When the adsorbed product of the step O-H* + O-HfCl3* → (O)2HfCl2* + HCl (earlier: HfCl4 binds at O-H and loses Cl as HCl) on amorphous InGaZnO4 with 6.9 OH per nm² (coverage 0.86 per nm²) is calculated with r²SCAN on r²SCAN+rVV10 geometries (remark: one small patch, and a learned potential made the glass; the surface is metastable, as it has a lower form; the product may have lower forms), the vacuum level (VL) shift due to the adsorbate, referenced to the adsorbate-free surface is 1.13 eV.